Simulation summary

formula; system; method; remark; result
the reaction CH3C(C)CH* → CH3CC* + CH* on Ru(10-11); -; RPBE//rev-vdW-DF2; not checked against measurements; reaction energy (each species adsorbed separately) -0.66 eV
the reaction CHCO* → CHC* + O* on W(110); -; RPBE//rev-vdW-DF2; not checked against measurements; reaction energy (each species adsorbed separately) -1.90 eV
Rh(PF3)(a) → Rh(a) + PF3(a) on the RhAl(110) surface terminated by both Al and Rh; -; RPBE//rev-vdW-DF2; this method puts whole depositions too far uphill; reaction energy (each species adsorbed separately) 0.07 eV
reaction Ni(CH3N(CH3)CH2C(CH3)O)(dmap)* → Ni(dmap)* + CH3N(CH3)CH2C(CH3)O* on Si-terminated NiSi2(111); dmap: 1-dimethylamino-2-propoxide; r²SCAN+rVV10//rev-vdW-DF2; this method puts whole depositions too far uphill; reaction energy (each species adsorbed separately) -1.32 eV
amorphous SiO2 with 4.1 OH per nm²; "reaction [C2H3O2]* + HfCp2Cl2 → Cl* + [C2H3O2]Hf(C5H5)2Cl (HfCp2Cl2 = dichlorobis(cyclopentadienyl)hafnium) at a full inhibitor layer of acetic acid (bound by AcOH + OH* → C2H3O2* + H2O; 3.4 per nm²), 1.45 nm² cell"; optB88-vdW//r²SCAN+rVV10; "not checked against measurements; a spectator ligand has slipped on or left its metal; one patch of a glass that a learned potential made; the slab has a lower form"; reaction energy (from the separated reactants to the adsorbed products) -0.08 eV
*CH2C(C)CH → *CHC(C)CH + *H over Mo(111); -; RPBE//rev-vdW-DF2; not checked against measurements; reaction energy (each species adsorbed separately) -0.14 eV
a-Al2SiO5; reaction Al-O + HF → Al-F + H-O of one molecule with one Al-O bond, cleavage of one 1.72 Å bond chosen for a low-lying transition state, between an attacked Al bonded to 4 O and a leaving O bonded to 1 Si and 1 Al with a bond angle of 156°; rev-vdW-DF2 on r²SCAN+rVV10 geometries; "the same calculation in r2SCAN+rVV10 missed its lab check on reaction energies; a learned potential made the glass; other bonds change too; the search is unsure in glasses with a metal; the molecule splits at another bond first; the attacked bond doesn't fully break"; reaction energy (from the free gas and the empty glass, negative if favourable) -1.28 eV
reaction OH* → H* + O* on Mo/N-terminated β-Mo2N(001); -; optB88-vdW//rev-vdW-DF2; not checked against measurements; reaction energy (each species adsorbed separately) -0.33 eV
surface reaction COH_ads → OH_ads + C_ads at the Al-terminated (110) surface of Al3Ta; -; rev-vdW-DF2; not checked against measurements; reaction energy (each species adsorbed separately) -1.27 eV
Si(100)-(2×1):Br with one Br on each dimer atom; "etch step (*Si)SiBr3 + *Si-Br → *Si-*Si + SiBr4(g), where the two that stay were already bonded before the step (SiBr4 leaving, with a neighbour's Br; once the site has reacted with 2 HBr), cell area 1.18 nm²"; HSE06-D3(BJ)//r²SCAN+rVV10; "r2SCAN+rVV10 missed its lab check on desorption; includes the strain of a crowded layer"; "reaction energy (to the separated products) 1.07 eV; desorption energy of the gaseous product 0.83 eV"
SiH2Cl_ads → SiHCl_ads + H_ads on silicon-terminated Mo3Si(110); -; r²SCAN+rVV10//rev-vdW-DF2; not checked against measurements; reaction energy (each species adsorbed separately) 0.01 eV
*CH3N(C)CH2C(CH2)O + *O → *CH3N(C)CH2C(CH)O + *OH on Ni(111); -; r²SCAN+rVV10//rev-vdW-DF2; not checked against measurements; reaction energy (each species adsorbed separately) 0.16 eV
elementary step AlH(acac)* → AlH* + acac* over the Co(0001) slab; acac: acetylacetonate; RPBE//rev-vdW-DF2; this method puts whole depositions too far uphill; reaction energy (each species adsorbed separately) 2.30 eV
amorphous Si3N4 surface with 4.3 NH2 nm⁻² and 4.3 NH nm⁻²; reaction N-H* + CoCp2 → N-Co(C5H5)* + CpH (CoCp2 = bis(cyclopentadienyl)cobalt), supercell area of 1.16 nm²; optB88-vdW//r²SCAN+rVV10; "not checked against measurements; its edge-sharing tetrahedra may be unusually reactive; one patch of a glass that a learned potential made; the slab has a lower form"; "reaction energy (from the separated reactants to the adsorbed products) -0.42 eV; reaction energy (from the separated reactants to the separated products, with the surface annealed) 1.32 eV"
the reaction CpH* → (Cp)* + H* on Al-terminated γ-TiAl(110); -; r²SCAN+rVV10//rev-vdW-DF2; "not checked against measurements; the slab's lower magnetic state isn't used"; reaction energy (each species adsorbed separately) -0.64 eV
MoSi2(10-11) surface reaction SiHBr* → SiH* + Br* (hexagonal crystal structure, Si-terminated slab); -; rev-vdW-DF2; "not checked against measurements; the surface itself rearranges"; reaction energy (each species adsorbed separately) -0.58 eV
bare (111) face of copper; reaction HfI4 → HfI3* + I*, supercell area of 0.88 nm²; rev-vdW-DF2//r²SCAN+rVV10; not checked against measurements; reaction energy (from the separated reactants to the adsorbed products) -2.12 eV
the reaction Cu(hfac)(vtms)* → Cu(CF3C(O)CC(CF3)O)(vtms)* + H* on Al-terminated θ-CuAl2(001); hfac: hexafluoroacetylacetonate, vtms: vinyltrimethylsilane, SiC5H12; optB88-vdW//rev-vdW-DF2; this method puts whole depositions too far uphill; reaction energy (each species adsorbed separately) 0.22 eV
loss of one N atom from adsorbed CH2N to the Co/Si-terminated CoSi(100) surface, leaving CH2* and N*; -; rev-vdW-DF2; not checked against measurements; reaction energy (each species adsorbed separately) 0.43 eV
conversion of surface-bound IrF6 and AlH2 into surface-bound IrF5 and AlH2F on Ir(111); -; optB88-vdW//rev-vdW-DF2; "this method puts whole depositions too far uphill; a bond is so stretched that an adsorbate may be little more than its pieces"; reaction energy (each species adsorbed separately) -3.03 eV
reaction RhO(chd)* → Rh(chd)* + O* on Rh(211); chd: 1,3-cyclohexadiene; rev-vdW-DF2; this method puts whole depositions too far uphill; reaction energy (each species adsorbed separately) -0.38 eV
reaction Ti(N(CH3)2)2(Cp)* → Ti(N(CH3)2)2* + (Cp)* on Al-terminated Al3Ti(110); -; RPBE//rev-vdW-DF2; this method puts whole depositions too far uphill; reaction energy (each species adsorbed separately) 0.12 eV
hydroxylated m-ZrO2(-111), OH_br density = 4.5 nm⁻² (br = bridging); "reaction O-Zr(C5H5)(NMe2)2* + O → O-Zr(C5H5)(NMe2)(NMeCH2)* + OH (hydrogen abstraction by a radical; following O-H* + ZrCp(NMe2)3 → O-Zr(C5H5)(NMe2)2* + HNMe2; the grafted Zr is bonded to two O of the surface), surface supercell of 1.33 nm²"; HSE06-D3(BJ)//r²SCAN+rVV10; not checked against measurements; reaction energy (from the separated reactants to the separated products) -0.84 eV
clean bixbyite In2O3(111); ligand transfer O* + BBr3 → O-BBr2* + Br*, which hands Br to a top In atom (originally bonded to 5 O), cell area 1.78 nm²; HSE06-D3(BJ)//r²SCAN+rVV10; "not checked against measurements; the ligand ends on another atom"; "reaction energy (from the separated reactants to the product) -2.12 eV; reaction energy (from the separated reactants to the product, at the best site found) -3.65 eV"
clean Si(001)-2×1 terminated by a monolayer of As; reaction N (adatom) + As (top layer) → N (top layer) + As (adatom) (an adatom's exchange into the top layer), surface supercell of 2.36 nm²; RPBE//r²SCAN+rVV10; not checked against measurements; reaction energy -1.04 eV
reaction Sc(cyclo[CCHCHCHCH])* → Sc* + cyclo[CCHCHCHCH]* on Al/Sc-terminated Al3Sc(111) precovered with 13.8 Al per nm²; A = 1.16 nm²; r²SCAN+rVV10//rev-vdW-DF2; "this method puts whole depositions too far uphill; the surface itself rearranges"; reaction energy (each species adsorbed separately) 2.16 eV
reaction CH2C(CH2)C(CH2)CH2* → CH2C(CH)C(CH2)CH2* + H* on Ru/Si-terminated CsCl-type RuSi(110); -; r²SCAN+rVV10//rev-vdW-DF2; not checked against measurements; reaction energy (each species adsorbed separately) 0.32 eV
reaction Ni(dmap)* → Ni(CH3N(CH2)CH2CH(CH3)O)* + H* on Ni-terminated δ-Ni2Si(100) (axes b < a < c); dmap: 1-dimethylamino-2-propoxide; optB88-vdW//rev-vdW-DF2; this method puts whole depositions too far uphill; reaction energy (each species adsorbed separately) 0.71 eV
amorphous Al2O3 surface bearing 7.2 OH groups per nm²; "reaction [C2H5O]* + MoOCl4 → Cl* + [C2H5O]MoOCl3 at a full inhibitor layer of ethanol (bound by EtOH + OH* → C2H5O* + H2O; 5.4 per nm²), less one molecule per cell,, supercell area of 1.11 nm²"; HSE06-D3(BJ)//r²SCAN+rVV10; "not checked against measurements; in the adsorbed product the ligand only bridges to the surface; one patch of a glass that a learned potential made; the slab has a lower form"; reaction energy (from the separated reactants to the adsorbed products) -0.65 eV
amorphous HfO2 with 6.7 OH per nm²; "reaction [C4H10O3P]H* + HfI4 → [C4H10O3P]HfI3* + HI at a full inhibitor layer of butylphosphonic acid (bound by BuPO3H2 + OH* → PC4H10O3* + H2O; 3.3 per nm²), 1.19 nm² cell"; rev-vdW-DF2//r²SCAN+rVV10; "not checked against measurements; one patch of a glass that a learned potential made"; "reaction energy (from the separated reactants to the adsorbed products) -0.48 eV; reaction energy (from the separated reactants to the separated products) -0.05 eV"
loss of one H atom from adsorbed Si3H8 to the Ni/Si-terminated NiSi(111) surface, leaving SiH3SiH2SiH2* and H*; -; r²SCAN+rVV10//rev-vdW-DF2; not checked against measurements; reaction energy (each species adsorbed separately) -1.47 eV
reaction Ni(EtCp)2* → Ni(EtCp)* + (EtCp)* on Al/Ni-terminated NiAl(110); -; RPBE//rev-vdW-DF2; this method puts whole depositions too far uphill; reaction energy (each species adsorbed separately) -0.74 eV